Computed values

4H-SiC [P63mc, hexagonal], nearest-neighbor Sc_Si–Cl_C pair, 4H polytype, charge -1, spin 1/2, on the hexagonal site of C and the quasi-cubic site of Si, about C1 symmetry, nucleus: Si with 4 C at 1.88 to 1.89 Å and 1 Si at 2.63 Å, 2.63 Å from the atom with the most spin by PBEsol on HSE06 geometries (remark: rough, as it's sensitive to the k-mesh; the isotropic part lacks core polarization) → ²⁹Si a_iso -47.7 MHz, ²⁹Si dipolar hyperfine coupling T (A∥ = a_iso + 2T) -1.51 MHz